Simulation summary

Cd1 In1 O4 Sc1 (space group Imma), neutral point defect Sc_Cd, simulation box of 28 atoms
functional: DFT (PBE)
mean outward relaxation of the nearest neighbours around the defect: -0.174 Å
greatest distance moved by any host atom: 0.192 Å

alpha-Si3N4 (space group P31c), neutral N vacancy (site 1 of 4), 28-atom cell
functional: DFT (PBE)
mean outward relaxation of the nearest neighbours around the defect: -0.046 Å
greatest distance moved by any host atom: 0.194 Å